Q: What does HSE06 ΔSCF on r2SCAN geometries give for an O atom (neighbours Ga at 1.93 Å (which has 5 O), Zn at 1.93 Å (5 O), Zn at 1.96 Å (3 O), In at 2.54 Å (6 O); 2.88 Å from the defect) at interstitial H (charge -1; as H on metal; nearest metals Zn at 1.6 Å, Zn at 1.7 Å, In at 3.2 Å, In at 3.2 Å and Ga at 3.3 Å) in amorphous InGaZnO4 (remark: not checked against measurements; a learned potential made the glass; usually not the lowest form at this charge; without the cell's charged background, about 0.2 eV higher per unit of positive charge)?
A: The O 1s chemical shift in binding energy, referenced to the average of all O sites in the defect-free film is -0.35 eV.

Task: estimate the r2SCAN+rVV10 result for SiH3(NMe2) adsorbed on amorphous SiO2 with 4.1 F per nm² (coverage 0.69 × 10¹⁴ cm⁻², molecular state) (remark: one small patch, and a learned potential made the glass; the surface is metastable, as it has a lower form).
Answer: Q<sub>Bader</sub>(adsorbate), net 0.04 e and ΔE<sub>vac</sub> on adsorption -0.06 eV